Calculated properties

[SCAN+rVV10] C4N4PdZn (space group P42/mcm, No. 132), at 3 GPa: hole mass (harmonic mean over directions) = 5.939 m_e
[HSEsol] RbGaBr6 (space group P1) (remark: doubtful): hole mass (harmonic mean over directions) = 2.609 m_e
[r2SCAN meta-GGA] LiAgC2 (lithium silver carbide) (space group P-6m2, No. 187): hole mass (harmonic mean over directions) = 1.296 m_e
[r2SCAN meta-GGA] YGaN2 (yttrium gallium nitride) (space group P-3m1, No. 164): hole mass (harmonic mean over directions) = 0.487 m_e, median energy of the optical transitions = 5.338 eV
[MGGAC] C10H8N2S2 (space group P21/c): hole mass (harmonic mean over directions) = 1.412 m_e
[GGA-PBEsol] BiO4Sb (space group Cmc21, No. 36) (remark: doubtful): hole mass (harmonic mean over directions) = 1.644 m_e
[r2SCAN meta-GGA] Cl3Li3MoO3 (space group R3, No. 146) (remark: doubtful): hole mass (harmonic mean over directions) = 0.999 m_e
[GGA-PBEsol] O2Si (space group P6322, No. 182), -2.4% uniaxial strain along [11-20], other dimensions held (remark: doubtful: the cells may differ in a second way, such as a distortion that only some of them made, so their differences needn't come from the stated change): hole mass (harmonic mean over directions) = 2.008 m_e, energy relative to the unstrained cell = 1.356 meV/atom, uniaxial stress, positive in tension = -0.984 GPa
[r2SCAN+D3(BJ)] C4H10 (space group P21/c) (remark: doubtful): hole mass (harmonic mean over directions) = 3.332 m_e
[r2SCAN+D3(BJ)] Bi4SSeTe4 (space group Cm, No. 8): hole mass (harmonic mean over directions) = 0.285 m_e
[GGA-PBEsol] GeSeO (space group P31): hole mass (harmonic mean over directions) = 0.966 m_e, shear modulus (Hill average) = 19.39 GPa, Young's modulus (Hill average) = 48.74 GPa, elastic constant C11 = 50.00 GPa, elastic constant C12 = 20.62 GPa
[r2SCAN+D3(BJ)] Cu3ScAl2Se6 (copper scandium aluminum selenide) (space group C2, No. 5): hole mass (harmonic mean over directions) = 0.626 m_e
[MS2] InGaMgO4 (indium gallium magnesium oxide) (space group R3m, No. 160) (remark: doubtful): hole mass (harmonic mean over directions) = 2.816 m_e
[GGA-PBEsol] CaIn2O6Si (space group Cc, No. 9), at 4 GPa (remark: doubtful): hole mass (harmonic mean over directions) = 2.271 m_e
[vdW-DF-C09] BaCl2HgO2Pb (space group Cm, No. 8), on the lattice of BaPbHgO2Br2: hole mass (harmonic mean over directions) = 2.478 m_e
[HLE16] C18H4Cl4As4S4 (space group P-1, No. 2) (remark: doubtful): hole mass (harmonic mean over directions) = 2.819 m_e